compound, symmetry, case, theory, remark, result
InGaZnO₄, R3m, "Cr_In, substituted fraction x = 1/4", r2SCAN+rVV10, -, net spin moment of the cell 3 μB; largest spin moment on one atom 2.643 μB
Cr₅BSi₃, P6₃/mcm, "Nb_Cr (8-fold site), substituted fraction x = 1/20", BEEF-vdW, doubtful, net spin moment of the cell 9.313 μB
La₄Ti₃O₁₂, R3̄, "Sc_Ti (site 2 of 2), substituted fraction x = 1/6", GGA-PBEsol, -, net spin moment of the cell 0.968 μB; largest spin moment on one atom 0.194 μB
LiLa2FeO6, R-3, "K substituting for La, 1 in 8", r²SCAN, not the ground state, net spin moment of the cell 14 μB; largest spin moment on one atom 2.389 μB
θ-Al₂O₃, -, "Re_Al (4-fold site), with 12.5% rhenium", v2-sregTM, -, net spin moment of the cell 2.006 μB; largest spin moment on one atom 1.635 μB
MgCd2S3, Cm, "neutral Mg vacancy (site 2 of 2), 36-atom cell", optPBE-vdW, "doubtful: the moment doesn't fit the electron count, so bands are partly filled on this k-mesh", net spin moment of the cell 1.515 μB; largest spin moment on one atom 0.184 μB
BaPdAsO₅, C2/c, "Te_As, substituted fraction x = 1/4", MN12-SX, doubtful, net spin moment of the cell 0.000 μB; largest spin moment on one atom 0.001 μB
K₂Li₂ZrTe₄, C222, "Sc_Zr, substituted fraction x = 1/4", HSE, doubtful, net spin moment of the cell 1 μB
MnNb₂S₄Se₂, P3m1, "Ti_Nb (site 2 of 2), substituted fraction x = 1/8", HSE, "not the ground state; doubtful: the cells may differ in a second way, such as a distortion that only some of them made, so their differences needn't come from the stated change", net spin moment of the cell 18.45 μB; largest spin moment on one atom 3.748 μB
Cd₃ZnS₄, Amm2, "neutral V_Cd (site 1 of 2), simulation box of 32 atoms", r2SCAN+D3(BJ), "doubtful: the moment doesn't fit the electron count, so bands are partly filled on this k-mesh", net spin moment of the cell 1.605 μB; largest spin moment on one atom 0.262 μB
Al4P3As, Amm2, "neutral P vacancy (site 1 of 4), 32-atom cell", GGA-PBEsol, doubtful, net spin moment of the cell 0.331 μB; largest spin moment on one atom 0.029 μB
monoclinic AlNbO₄, C2/m, "Cd_Al, substituted fraction x = 1/6", r2SCAN+D3(BJ)-ATM, -, net spin moment of the cell 1 μB; largest spin moment on one atom 0.373 μB
Cs₄SSe, R3̄m, "Cl_S, substituted fraction x = 1/4", HSE, doubtful, net spin moment of the cell 1 μB
Ca₂PtO₄, Cmmm, "N_O (4-fold site), substituted fraction x = 1/16", GGA-PBEsol, -, net spin moment of the cell 1 μB; largest spin moment on one atom 0.442 μB
Ba2YO3F, P4/nmm, "Rb substituting for Ba (5-fold site), 1 in 8", GGA-PBEsol, "doubtful: the moment doesn't fit the electron count, so bands are partly filled on this k-mesh", net spin moment of the cell 0.802 μB; largest spin moment on one atom 0.163 μB
Cd₃ZnO₄, Cmmm, "neutral V_Cd (site 2 of 2), simulation box of 32 atoms", GGA-PBEsol, doubtful, net spin moment of the cell 0.202 μB; largest spin moment on one atom 0.023 μB
K₂PbSnAs₂, P3m1, "neutral V_K (3-fold site), simulation box of 24 atoms", DFT-LDA, doubtful, net spin moment of the cell 0.000 μB; largest spin moment on one atom 0.000 μB
Zn3V2O8, Cmce, "As substituting for Zn (site 1 of 2), 1 in 6", LDA+U, -, net spin moment of the cell 1 μB; largest spin moment on one atom 0.962 μB
δ-SrSiO₃, -, "K_Sr (site 3 of 3), substituted fraction x = 1/6", optPBE-vdW, -, net spin moment of the cell 0.999 μB; largest spin moment on one atom 0.205 μB
MgCd₅Te₆, P4̄m2, "As_Te (site 1 of 3), substituted fraction x = 1/12", HSE, doubtful, net spin moment of the cell 0.000 μB; largest spin moment on one atom 0.000 μB
cubic Y₂O₃, -, "Na_Y (site 1 of 2), substituted fraction x = 1/16", r²SCAN, -, net spin moment of the cell 2 μB; largest spin moment on one atom 0.170 μB
CaF₂, P6̄2m, "neutral V_F (11-fold site), simulation box of 54 atoms", GGA-PBEsol, -, net spin moment of the cell 1 μB; largest spin moment on one atom 0.033 μB
MgAl2O4, Cmcm, "W substituting for Mg, 1 in 6", r2SCAN+D3(BJ), -, net spin moment of the cell 2 μB; largest spin moment on one atom 1.099 μB
CuFeBr₂I₂, P1, "Te_I (site 1 of 2), substituted fraction x = 1/8", r2SCAN+rVV10, -, net spin moment of the cell 1 μB; largest spin moment on one atom 3.737 μB